DFT results

| formula | symmetry | system | theory | remark | formation enthalpy [eV] |
|---|---|---|---|---|---|
| NbS2Cl2 | C2/m | neutral S vacancy (site 2 of 2), 30-atom cell, from the pure elements | SevenNet-l3i5 (machine-learned potential) | doubtful: it includes the strain energy of another functional's geometry | 0.34 |
| AgInI4 | P2/m | neutral H interstitial (H_i), 24-atom supercell, elemental reference states | PET-OMat-S+D3(BJ) (machine-learned potential) | - | 0.75 |
| Y2Tl5In | I4/mmm | neutral In monovacancy (V_In), 32-atom supercell, elemental reference states | DFT-LDA | doubtful: it includes the strain energy of another functional's geometry | 1.16 |
| α-AlF3 | R-3c | neutral F monovacancy (V_F), Al-rich limit, 32-atom supercell | DFT (PBEsol) | - | 2.09 |
| CuAu-ordered GaAlN2 | P-4m2 | neutral antisite Ga on the Al sublattice (Ga_Al), 32-atom supercell, elemental reference states | MACE-MPA-0 (machine-learned potential) | - | 1.85 |
| TaWN2 | Pmm2 | neutral H interstitial (H_i), 24-atom supercell, elemental reference states | DFT (PBE) | - | 1.52 |
| MnZn | Pm-3m | neutral antisite Mn on the Zn sublattice (Mn_Zn), Mn-rich limit, 32-atom supercell | WC | doubtful: it includes the strain energy of another functional's geometry | 0.50 |
| BaAgBi | P63/mmc | neutral H interstitial, 24-atom cell, from the pure elements | DFT (PBE) | doubtful: it includes the strain energy of another functional's geometry | 0.53 |
| Hf2NbTi3C6 | C2/m | neutral Ti vacancy (site 2 of 2), 24-atom cell, from the pure elements | DFT (PBE) | - | 8.47 |
| Ga6N3P2As | P1 | neutral Ga monovacancy (V_Ga) (site 1 of 6), 24-atom supercell, elemental reference states | DFT (PBEsol) | - | 1.70 |
| MgZrInC | P-6m2 | neutral Zr monovacancy (V_Zr), 32-atom supercell, elemental reference states | PET-OMat-S (machine-learned potential) | - | 5.01 |
| PbSiGe2 | R3m | neutral H interstitial (H_i), 28-atom supercell, elemental reference states | r2SCAN meta-GGA | doubtful: it includes the strain energy of another functional's geometry | 0.83 |
| SbSeI | P2_1/c | neutral antisite Se on the I sublattice (Se_I), 36-atom supercell, elemental reference states | SevenNet-l3i5+D3(BJ) (machine-learned potential) | - | 0.96 |
| CaN2 | I4/mmm | neutral H interstitial (H_i), N-rich limit, 24-atom supercell | PET-MAD-S 1.6 (machine-learned potential) | - | 0.74 |
| NbMoN2 | P-6m2 | neutral Mo monovacancy (V_Mo), 36-atom supercell, elemental reference states | r²SCAN+rVV10 | - | -0.39 |
| Pb5Sn2S4Se3 | C2 | neutral S monovacancy (V_S) (site 4 of 4), 28-atom supercell, elemental reference states | PET-OMat-S (machine-learned potential) | - | 2.12 |